| crystal | space group | case | method | remark | phonon thermal conductivity at room temperature with defect-induced force-constant changes but no mass difference [W/(m·K)] |
|---|---|---|---|---|---|
| 3C-SiC | #216 | tungsten substitutional on carbon, defect charge +2, W in a relaxed off-site position, scattering by free carriers excluded, 1e20 defects per cm³ | HSE06 (partly with r2SCAN force constants) + T-matrix and Boltzmann transport | the same calculation in r2SCAN missed its lab check on dopants that give free carriers; the defect's scattering is probably a little low; may not be converged in the phonon mesh; from a small supercell, whose images affect the defect strongly | 244 |